Simulation summary

GaAs (F-43m), Sb on Ga's site at the coherent twin boundary on (111), a rotation twin, charge 0, relative to its site in the bulk by PBEsol on rescaled r2SCAN geometries (VASP) (remark: not checked against measurements) -> site energy E_site in hexagonal (ABA) stacking at a distance of 1.2 Å from the central plane of the fault in the anion-face direction -0.077 eV, E_site at d = 2.0 Å from the fault center (cation-face side, cubic layer) -0.182 eV
silicon carbide (P6_3mc), Na_i at the (0001) quadruple Shockley-type stacking fault (4,4), 4H, Zhdanov symbol read toward the Si-face, q = +1, referenced to its lowest-energy site in bulk on the low-energy side of the polar stacking fault by r2SCAN (VASP) (remark: not checked against measurements; uncertain by about 0.01 eV from the potential step across the fault) -> site energy at 4.7 Å from the fault center toward the cation face, next to 4 Si and 6 C 1.970 eV, site energy E_site for a position adjacent to 4 C and offset 12.3 Å from the middle of the fault toward the anion-polar face 1.392 eV, site energy at 12.3 Å from the fault center toward the cation face, next to 4 Si and 6 C 2.025 eV, site energy at 12.9 Å from the fault center toward the anion face, next to 4 Si and 6 C 1.772 eV, E_site (12.9 Å from the fault midplane toward the cation face, neighbors: 4 C) 1.645 eV
Si (Fd-3m), interstitial Pd at the coherent twin boundary on (111), charge 0, relative to its lowest site in the bulk by r2SCAN (VASP) (remark: not checked against measurements) -> E_seg (0.0 Å from the fault midplane, coordinated by 8 Si) 0.013 eV, E_seg (0.0 Å from the fault midplane, coordinated by 6 Si) 0.058 eV, E_seg (1.1 Å from the fault midplane, coordinated by 6 Si) -0.073 eV, E_seg (2.9 Å from the fault midplane, coordinated by 4 Si) -0.005 eV, E_seg (3.7 Å from the fault midplane, coordinated by 7 Si) -0.007 eV
germanium (Fd-3m), bismuth on a germanium site at a coherent twin boundary (CTB) on (111), charge 0, carrier retained (heavily doped case), bulk site taken as zero by PBEsol on rescaled r2SCAN geometries (VASP) (remark: not checked against measurements) -> segregation energy in a hexagonally stacked layer 1.2 Å from the fault centre -0.072 eV, site energy at 2.1 Å from the fault center (cubic stacking) -0.035 eV